Calculated properties

wurtzite silicon carbide(112̄0) slab, H-terminated 10.8 Å slab; PBE+D3(BJ); ionization energy: 5.04 eV
ordered Mg₀.₇₅Zn₀.₂₅O(112̄0) slab (R3̄m), film 7.5 angstroms in thickness; HSE06; ionization energy: 5.62 eV
Cd2ZnSSe2 (I-4m2), (100) surface, 8.4 Å film; LDA; ionization energy: 5.81 eV
ordered Ga₀.₅Al₀.₅P(010) slab (Pmc2₁), film 13.4 angstroms in thickness; HSE06@PBE; ionization energy: 5.93 eV
PbSbS2Br (C2/m), (100) surface, 13.7 Å film; PBE; ionization energy: 5.35 eV
pyrite-type ZnSe2 (Pa-3), (110) surface, 6.7 Å film; LDA; ionization energy: 5.31 eV
ordered PbS₀.₆Se₀.₄(010) slab (Immm), film 12.2 angstroms in thickness; r2SCAN; ionization energy: 4.62 eV
Hf2PS2Cl (Pm), sheet, 4 layers; rev-vdW-DF2 (remark: doubtful); ionization energy: 5.57 eV